{"formula": "Rb4OBrCl", "sg": "Cmcm", "xc": "r2SCAN+rVV10", "electron effective mass along the c axis [mₑ]": 0.42, "electron effective mass along a [mₑ]": 0.42, "b-axis electron effective mass [mₑ]": 0.49}
{"formula": "Ga2Hf5N3", "sg": "R-3m", "xc": "r2SCAN", "Im ε_inter at ħω = 3 eV": 14, "Im ε_inter at ħω = 5 eV": 5.9}
{"formula": "Ca8Sb5S", "sg": "I-4", "xc": "r2SCAN+rVV10", "EFG tensor eigenvalue V_zz for S [×10²¹ V/m²]": 1.84, "asymmetry parameter η of the S EFG tensor": 0.00, "S quadrupolar coupling constant C_Q (absolute value) [MHz]": 3.08, "highest nuclear quadrupole resonance frequency of sulfur [MHz]": 1.54}
{"formula": "PbBi2MgO6", "sg": "R3", "xc": "r2SCAN shifted to the HSE06 gap", "absorption threshold for vertical transitions at α = 1 μm⁻¹ [eV]": 3.69, "theoretical absorption onset energy minus bandgap [eV]": 0.35, "absorption threshold for vertical transitions at α = 10 μm⁻¹ [eV]": 3.69, "optical absorption coefficient for vertical transitions at a wavelength of 589 nm [per μm]": 0.00, "ideal solar conversion efficiency of a 0.5 micron thick PV cell without phonon-assisted absorption [%]": 0.5}
{"formula": "nickel chromate", "sg": "C2/m", "xc": "r2SCAN+U shifted to the HSE06 gap", "n (λ = 589 nm, E at 23° to a)": 2.41, "n (E ∥ b, λ = 589 nm)": 2.44, "refractive index at 589 nm at 38° to the c axis": 2.47}
{"formula": "Cs2AlU3O12", "sg": "R-3m", "xc": "r2SCAN", "formation energy [eV atom⁻¹]": -3.0}
{"formula": "MnScInTe3", "sg": "Pnma", "xc": "r2SCAN+rVV10", "per-atom electron population of the occupied Mn(3d) states": 5.4, "barycentre of the filled part of the Mn 3d band referenced to the valence band edge E_v [eV]": -3.52, "per-atom electron population of the occupied Sc(3d) states": 1.7, "barycentre of the filled part of the Sc 3d band referenced to the valence band edge E_v [eV]": -2.32, "per-atom electron population of the occupied In(5s) states": 1.9, "barycentre of the filled part of the In 5s band referenced to the valence band edge E_v [eV]": -3.52}
{"formula": "La3In2Al", "sg": "P-3m1", "xc": "r2SCAN", "ε_1 at 633 nm": -1.9, "imaginary part of the dielectric constant at a wavelength of 633 nm": 20}
{"formula": "Y2MgIr5B2", "sg": "P4/mbm", "xc": "r2SCAN", "interband ε_2 averaged over 800–2500 nm": 17}
{"formula": "La3FeSb", "sg": "Pm-3m", "xc": "r2SCAN+rVV10", "CIELAB lightness": 75, "a* coordinate in CIELAB color space": -1, "b* coordinate in CIELAB colour space": 2, "chroma in the CIE L*a*b* colour space": 2}
{"formula": "LaTeI", "sg": "Pmmn", "xc": "r2SCAN+rVV10", "energy above the ground-state hull [meV atom⁻¹]": 76, "cohesive energy [eV atom⁻¹]": 4.49, "density [g/cc]": 5.06, "formation energy with SOC [eV atom⁻¹]": -1.749}
{"formula": "Mg3RhPt2In3", "sg": "P-62m", "xc": "r2SCAN", "Rh 4d partial density of states at the Fermi level per eV per Rh atom": 0.58, "Pt 5d partial density of states at the Fermi level per eV per Pt atom": 0.17, "In 5s partial density of states at the Fermi level per eV per In atom": 0.099, "In 5p partial density of states at the Fermi level per eV per In atom": 0.48}